Calculations on Ta4NbV3W4Mo4 (Amm2, No. 38) with TM (remark: doubtful: it includes the strain energy of another functional's geometry) yield an energy of mixing from TaNbWMo and TaVWMo in the Cmmm structure of 6.857 meV/atom.